## free-standing (100) slab of monoclinic (P21/c) ZrO2 with 6 cation layers, nothing adsorbed on either face
r2SCAN+rVV10 results
remark: not checked against measurements
effective coordination number in cation layer 1 (counted from the surface, mean of both faces): 5.2
effective coordination number in cation layer 2 (counted from the surface, mean of both faces): 6.7
effective coordination number in cation layer 3 (counted from the surface, mean of both faces): 6.7